First-principles data

## Cu2S3Sn (Fdd2)
DFT-r2SCAN results
Cu 3d partial density of states at the Fermi level per eV per Cu atom: 0.012
Sn 5s partial density of states at the Fermi level per eV per Sn atom: 0.001
Sn 5p partial density of states at the Fermi level per eV per Sn atom: 0.001
S 3p partial density of states at the Fermi level per eV per S atom: 0.008

## GaIr2Sr2 (C2/c)
DFT-r2SCAN results
DOS at E_F: 0.47 per eV per atom

## CoZr3 (Cmcm)
DFT-r2SCAN results
unscreened Drude plasma energy: 2.08 eV
minimum principal-axis bare plasma energy ħω_p,min: 1.63 eV
energy of the lowest plasmon mode: 16.25 eV
−Re(ε)/Im(ε) at a wavelength of 633 nm: 0.03
solar absorptance of an opaque sample: 39 %
T_lum (film thickness 10 nm): 18 %

## CuRh5Zn4 (P4/mmm)
DFT-r2SCAN results
mean atoms-in-molecules (AIM) charge on Rh: -0.42 e
mean atoms-in-molecules (AIM) charge on Cu: 0.22 e
mean atoms-in-molecules (AIM) charge on Zn: 0.46 e